Simulation summary

Task: estimate the HSE06 result for Pd2BaGe (No. 166).
Answer: heat of formation -0.78 eV atom⁻¹

Task: estimate the PET-OMAD-S (machine-learned potential) result for Cu3In2KP2 (No. 166).
Answer: heat of formation -0.05 eV atom⁻¹

Q: What does PBEsol give for AlCuHf2 (No. 47)?
A: The heat of formation is -0.20 eV atom⁻¹.

Task: estimate the SOGGA result for ZrNi4Ga (F-43m).
Answer: heat of formation -0.47 eV atom⁻¹

Task: estimate the HSE06 result for LuRbO2 (R-3m).
Answer: heat of formation -2.54 eV atom⁻¹

Q: What does LDA give for Al4CaAs4Se (No. 160)?
A: The heat of formation is -0.66 eV atom⁻¹.

Q: What does PBEsol give for Ga2InAl3As2P4 (No. 5)?
A: The heat of formation is -0.41 eV atom⁻¹.

Q: What does PBEsol give for Ga2B3P5 (Imm2)?
A: The heat of formation is -0.26 eV atom⁻¹.